hydroxylated (101) face of α-cristobalite SiO$_{2}$ with 4.9 OH nm⁻² present as single silanols, band of the antisymmetric Si-O stretch of O bonded to two Si (one mode per cell) at the reacting site before the step O-SiMe3* + WF6 → O-WF5* + SiMe3F (earlier: SiMe3(NMe2) binds at O-H and loses NMe2 as HNMe2), 1.6 nm² cell by DFT (PBEsol) (remark: such values missed their lab check in r2SCAN+rVV10) -> harmonic wavenumber 1056 cm-1
amorphous InGaZnO4 with 6.9 OH per nm², band of the bend of OH bonded to Ga and In (one mode per cell) at the reacting site after the step O-H* + O-SiH2(NHtBu)* → (O)2SiH2* + tBuNH2 (earlier: SiH2(NHtBu)2 binds at O-H and loses NHtBu as tBuNH2), 1.2 nm² cell by r2SCAN+rVV10 (remark: such values missed their lab check in r2SCAN+rVV10; one small patch, and a learned potential made the glass; the product may have lower forms) -> harmonic wavenumber 951 cm-1, harmonic wavenumber with D in place of H 716 cm-1
4H-SiC, complex formed by a C-on-Si antisite and vanadium on the Si site, 4H polytype, charge +1, Cs symmetry, local vibrational mode: the 5th highest of 6 found about its light atoms, mostly of atoms other than the defect's C, in a phonon gap by r2SCAN meta-GGA (remark: its lab check passed, but had no case like this; the defect has a further local mode, which wasn't calculated) -> harmonic wavenumber 681 cm-1
hydroxylated m-HfO$_{2}$(-111) with 2.3 terminal and 2.3 bridging OH groups per nm², band of the bend of OH bonded to Hf (one mode per cell) at the reacting site before the step O-H* + MoOCl4 → O-MoOCl3* + HCl, 1.3 nm² cell by DFT (PBEsol) (remark: such values missed their lab check in r2SCAN+rVV10; other bonds also changed, which the equation doesn't show) -> harmonic wavenumber 689 cm-1
Si(110) with adsorbed H covering the rest of the surface, band of the wag of BH2 bonded to two Ge (one mode per cell) at the reacting site after the step B2H6(g) → BH3* + BH3(g) (at two bonded surface atoms (bare Ge and bare Ge)), 1.3 nm² cell by DFT (PBEsol) (remark: the product may have lower forms) -> harmonic wavenumber 676 cm-1
β-Si$_{3}$N$_{4}$(0001) with no adsorbed species, band of the rock of CH3 bonded to Si (the 2nd highest in wavenumber of 3 such; 3 modes per cell) at the reacting site after the step SiMe3(NMe2) → SiMe3* + NMe2*, 1.5 nm² cell by rev-vdW-DF2 (remark: such values missed their lab check in r2SCAN+rVV10; the product may have lower forms) -> harmonic wavenumber (intensity-weighted mean) 806 cm-1
GaN, F–F defect pair (F$_\text{i}$–F$_\text{i}$), charge -1, Cs symmetry, local vibrational mode: the highest of 4 found about its light atoms, in a phonon gap by PBEsol at r2SCAN's lattice (remark: its lab check passed, but had no case like this) -> harmonic wavenumber 465 cm-1
corundum (Al$_{2}$O$_{3}$), C–Hf defect pair (CO–HfAl), charge 0, C1 symmetry, local vibrational mode: the only one by PBEsol at r2SCAN's lattice (remark: its lab check passed, but had no case like this) -> harmonic wavenumber 934 cm-1
Ru(0001) with hcp-site O at one-quarter-monolayer coverage in a (2×2) arrangement, band of the torsion of CH3 bonded to N (4 modes per cell) at the reacting site after the step Ti(NMe2)4 → Ti(NMe2)3* + NMe2*, 1.0 nm² cell by r2SCAN+rVV10 (remark: such values missed their lab check in r2SCAN+rVV10; the product may have lower forms) -> harmonic wavenumber (intensity-weighted mean) 357 cm-1, harmonic wavenumber with D in place of H 291 cm-1
W(110) with no preadsorbed species, band of the S-C stretch of CH2 bonded to C and S (one mode per cell) at the reacting site after the step EtSH → SEt* + H* (EtSH dissociates at a bond to H), 1.1 nm² cell by r2SCAN+rVV10 (remark: such values missed their lab check in r2SCAN+rVV10; the product may have lower forms) -> harmonic wavenumber 603 cm-1, harmonic wavenumber with D in place of H 575 cm-1
hydroxylated MgO(111), with 13.1 bridging OH per nm², band of the bend of OH bonded to Hf and three Mg (one mode per cell) at the reacting site after the step O-H* + Hf(NMe2)4 → O-Hf(NMe2)3* + HNMe2, 0.9 nm² cell by DFT (PBEsol) (remark: such values missed their lab check in r2SCAN+rVV10; the product may have lower forms) -> harmonic wavenumber 786 cm-1